{"formula": "reaction Mo(C6H6)2* → Mo(cyclo[CCHCHCHCHCH])(C6H6)* + H* on Mo(321) precovered with 10.8 NH per nm²", "case": "surface cell area 1.67 nm²", "xc": "r2SCAN+rVV10//rev-vdW-DF2", "remark": "the same calculation in rev-vdW-DF2 missed its lab check on clean surfaces' barriers", "energy of the transition state relative to the gas-phase reactant [eV]": -0.07}
{"formula": "face-centered cubic Pt", "case": "Mo–vacancy pair (Mo_Pt–V_Pt), minimum-energy geometry along the jump path", "xc": "PBEsol", "remark": "this method missed its lab check", "lowest principal value of the elastic dipole (positive if it expands the crystal) [eV]": -13.2, "middle principal value of the elastic dipole (positive if it expands the crystal) [eV]": -12.4, "highest principal value of the elastic dipole (positive if it expands the crystal) [eV]": -12.4}
{"formula": "zinc-blende ZnSe", "case": "Al–Li complex (Al_Zn–Li_Zn), charge 0, atom: Se with 1 Al at 2.37 Å, 2 Zn at 2.46 Å and 1 Li at 2.51 Å, 2.4 Å from the defect", "xc": "HSE06 ΔSCF on r2SCAN geometries", "remark": "such values missed their lab check, which had only other elements", "core-level Se 3d binding-energy shift (relative to the perfect crystal) [eV]": 0.06}
{"formula": "rhombohedral AlLaO3", "sg": "R-3c, #167", "case": "B at the Al position", "xc": "DD-RSH-CAM", "remark": "the carriers may be the host's own; a charge may not be stable; a further charge may be stable", "highest stable charge [e]": 4}
{"formula": "wurtzite GaN", "sg": "P6_3mc, #186", "case": "Mg–F complex (Mg_Ga–F_i), charge 0, Cs symmetry, atom: the defect's F, with 1 N and 1 Mg as neighbours", "xc": "r2SCAN", "single-atom (Einstein) wavenumber (stiffest axis, with all other atoms held) [cm-1]": 655, "single-atom (Einstein) wavenumber (middle axis, with all other atoms held) [cm-1]": 233, "single-atom (Einstein) wavenumber (softest axis, with all other atoms held) [cm-1]": 119}
{"formula": "bare Al(111) slab", "case": "O atom (bonded to C; one of 2 alike) of intact adsorbed CoCp(CO)2, adsorbate coverage of 0.91 per nm²", "xc": "r2SCAN on r2SCAN+rVV10 geometries", "remark": "partly dissociated, with a bond stretched by over 18%", "Bader charge of O (ground state) [e]": -1.19, "Bader charge of O (with the core hole, counting its charge) [e]": -0.75, "adsorbate's gain of Bader electrons with the core hole (which overstates the charge transfer)": 0.77, "range of the initial-state O 1s shifts over the like atoms (highest less lowest) [eV]": 0.09}
{"formula": "reaction Ru(CH2CHCHCH2)(PhEt)* → Ru(CH2CHCHCH)(PhEt)* + H* on Ru(0001) precovered with 3.8 NH per nm²", "case": "1.59 nm² cell, PhEt: ethylbenzene", "xc": "harmonic transition-state theory on r2SCAN+rVV10//rev-vdW-DF2", "remark": "the same calculation in rev-vdW-DF2 missed its lab check on clean surfaces' barriers; a bond is so stretched that an adsorbate may be little more than its pieces; may be too fast, as any rise to the separated fragments isn't counted", "log10 of the forward rate constant in s⁻¹ (200 °C)": 7.5, "log10 of the forward rate constant in s⁻¹ (300 °C)": 8.3, "log10 of the forward rate constant in s⁻¹ (400 °C)": 9.0}
{"formula": "amorphous mixed oxide of indium, gallium and zinc in the atomic proportions 2:1:3", "case": "metal atom (of those within 4 Å) whose 1s level changes most at an O vacancy (charge +2)", "xc": "LAK ΔSCF on r2SCAN geometries", "remark": "not checked against measurements; a learned potential made the glass; some sites include a lasting rearrangement of the glass", "scatter (1σ) of the core-level In 3d binding-energy shift (over 13 sites where that is In) [eV]": 0.35, "scatter (1σ) of the core-level Zn 2p binding-energy shift (over 17 sites where that is Zn) [eV]": 0.44}
{"formula": "Ga dangling bond (backed by two As and one O) with added O near the interface of Al2O3 on cation-terminated In0.5Ga0.5As(001)", "case": "0.4 Å into the In0.5Ga0.5As from interface 1, its upper cation-terminated (001) face against Al2O3", "xc": "r2SCAN", "remark": "one site in one model; the site was built around H, so may be tight; a lower structure may be missing; the passivant also bonds to other atoms; not checked against measurements", "passivation reaction energy (negative if exothermic) exchanging atoms with O2 molecules (Fermi level at mid-gap of In0.5Ga0.5As) [eV]": -1.98, "passivation reaction energy (negative if exothermic) from H2O, releasing H2 (Fermi level at mid-gap of In0.5Ga0.5As) [eV]": 0.51}
{"formula": "trigonal α-quartz SiO2 (0001), bare and siloxane-reconstructed, then loaded with HF at 7.0 per square nanometre", "case": "recoil ejection of H2O from the surface, non-covalently held H2O, kicked as one body along the outward surface normal, O depth 0.60 Å from the topmost atom, 1.44 nm² cell, 0 K", "xc": "r2SCAN molecular dynamics", "remark": "not checked against measurements", "outward kinetic energy left to the H2O once it has escaped (estimated after a recoil of 1.417 eV) [eV]": 0.62}
{"formula": "clean GaAs(110) surface", "case": "etch step CH3Cl(g) → CH3 (on 1 As) + Cl (on 1 Ga) (CH3Cl breaking its C-Cl bond), 1.35 nm² surface cell", "xc": "HSE06-D3(BJ)//r2SCAN+rVV10", "remark": "not checked against measurements", "adsorption energy before reaction (negative if bound) [eV]": -0.57, "reaction energy (from the separated reactants to the product) [eV]": -1.57}
{"formula": "YAG (Al5Y3O12)", "case": "B at the Y position", "xc": "DD-RSH-CAM", "remark": "a further charge may be stable", "highest stable charge [e]": 1}
{"formula": "amorphous mixed oxide of indium, gallium and zinc in the atomic proportions 5:1:6", "case": "Zn atom (bonded to 4 O; 3.15 Å from the defect) at an O vacancy with one H 2.0 Å away (charge -1; as H on metal; the missing O was bonded to 1 In, 1 Ga and 1 Zn; the metals nearest to the vacant site are Zn at 1.6 Å, Ga at 1.7 Å, In at 2.3 Å, Zn at 3.4 Å and In at 3.4 Å)", "xc": "HSE06 on r2SCAN geometries", "remark": "such values missed their lab check; a learned potential made the glass; it may ionize in a larger cell; metals trap two of the electrons, and in HSE06 such forms are almost never as stable as charge +1", "quadrupole coupling C_Q of ⁶⁷Zn [MHz]": -18.0}
{"formula": "SiH4 adsorbed on (112)-oriented, Si-terminated tetragonal WSi2 after prior adsorption of 18.5 W atoms/nm²", "case": "surface cell area 1.24 nm²", "xc": "RPBE//rev-vdW-DF2", "remark": "the same calculation in rev-vdW-DF2 missed its lab check on clean surfaces; an adsorbed state may be short-lived; it may split as it lands; the layer is metastable", "adsorption energy (negative if bound) [eV]": -2.29}
{"formula": "isolated slab with 6 metal-atom layers built from bulk P21/c HfO2 in the (001) orientation", "case": "dopants in the middle layers: 1 Ce for Hf in a bare 2×1 cell of 53 Å²", "xc": "one-shot HSE06 on r2SCAN+rVV10 orbitals and geometries", "remark": "not checked against measurements", "solution energy (taking up fluorite CeO2 and giving off monoclinic HfO2) [eV per Ce]": 0.733}
{"formula": "5-layer WSe2 (AbA/CaC/BcB/AbA/BaB stacking)", "case": "atomic planes listed from the bottom, A/B/C for anions and a/b/c for cations", "xc": "optB86b-vdW", "remark": "not checked against measurements; sensitive to the choice of valence shells", "interlayer binding energy (per interface) [meV/Å²]": 24.98}
{"formula": "a-Co50W50", "case": "quenched from the melt, started from a ferromagnetic spin configuration", "xc": "PBEsol", "remark": "a learned potential made the glass", "typical distance from Co to the nearest Co [Å]": 2.35, "typical distance from Co to the nearest W [Å]": 2.42, "typical distance from W to the nearest W [Å]": 2.63}
{"formula": "short-circuited Pt(110)/Hf0.5Zr0.5O2(100)/Pt(110) capacitor with a tetragonal (P42/nmc) film", "case": "8 cation planes thick, ordered alloy, clamped to the polar phase's lattice, pseudocubic indices, fourfold axis in the plane along the polar phase's long axis, fcc Pt strained to fit the film, abrupt single-domain model", "xc": "RPBE on r2SCAN+rVV10 geometries", "remark": "not checked against measurements; the electrode is strained by up to 5.7%; an electrode reconstructed; an electrode reconstructed in the reference capacitor", "energy relative to the same capacitor with a polar film [meV per formula unit]": 16, "part of the energy relative to the polar capacitor that comes from the two interfaces and the field [J/m²]": -0.46}
{"formula": "amorphous In-Zn-O with In:Zn = 1:5", "case": "O atom (bonded to 4 Zn; 3.04 Å from the defect) at an O vacancy (charge 0; the missing O was bonded to 2 In and 2 Zn; nearest metals Zn at 1.7 Å, In at 1.9 Å, In at 2.3 Å, Zn at 2.3 Å and Zn at 2.9 Å)", "xc": "r2SCAN", "remark": "not checked against measurements; a learned potential made the glass; it may ionize in a larger cell; with the core hole its sign may differ", "initial-state O 1s binding-energy shift (relative to its element's mean in the defect-free film) [eV]": -0.41, "initial-state O 1s binding-energy shift (relative to the same atom without the defect) [eV]": 0.01}
{"formula": "oxygen vacancy with 2 incorporated hydrogen atoms near the interface of amorphous HfO2 on amorphous SiO2", "case": "distance from interface 1 into the amorphous SiO2: 1.5 Å", "xc": "r2SCAN", "remark": "one site in one model; includes a wider rearrangement of the stack; the same calculation in HSE06 missed its lab check", "transition level above valence band of amorphous HfO2 (+2/0) [eV]": 2.42}
{"formula": "amorphous In-Ga-Zn oxide (In:Ga:Zn = 1:1:4)", "case": "Ga atom (neighbours O at 1.83, 1.84, 1.84 and 1.87 Å; nearest metal Zn at 3.07 Å), defect-free, quenched sample 5", "xc": "r2SCAN ΔSCF", "remark": "not checked against measurements; a learned potential made the glass", "core-level Ga 2p binding-energy shift (relative to its element's mean in the defect-free film) [eV]": 0.15}
{"formula": "Al(iPr-amd)I adsorbed on Al/Cu-terminated θ-CuAl2(101)", "case": "iPr-amd: N,N'-diisopropylacetamidinate", "xc": "rev-vdW-DF2", "net Bader charge on the adsorbate [e]": 0.27, "work function change on adsorption (one adsorbate per 1.88 nm²) [eV]": -0.72, "highest harmonic wavenumber of the adsorbate [cm-1]": 3060}
{"formula": "porous methylated silica glass (SiCOH) containing two CH3 groups per three Si (modeled by Si27C18O45H54)", "case": "reaction Si-CH3 + HBr → Si-Br + CH4 of one molecule with one Si-CH3 bond, after reaction at one Si–C bond (1.84 Å) chosen for its low-lying transition state, where the attacked Si had 3 O and 1 C neighbors and the leaving C had 3 H and 1 Si, at 111°, 111° and 112° to the bond", "xc": "r2SCAN+rVV10", "remark": "the glass is a bond-switching model", "distance from the attacked Si to the molecule's Br [Å]": 2.21}
{"formula": "β-Ga2O3", "sg": "C2/m", "case": "Li on Ga's site next to Si on Ga's site, charge 0, spin 1/2, on the Ga site with 4 O at a mean 1.84 Å and the Ga site with 4 O at a mean 1.84 Å, about C1 symmetry, nucleus: Ga with 6 O at 1.93 to 2.08 Å, 2.01 Å from the atom with the most spin", "xc": "r2SCAN on HSE06 geometries", "remark": "the isotropic part lacks core polarization; in a test radical the isotropic part was over 25% off the all-electron value", "isotropic ⁶⁹Ga hyperfine coupling a [MHz]": -58.6, "axial ⁶⁹Ga hyperfine coupling b (A∥ = a + 2b) [MHz]": -0.69}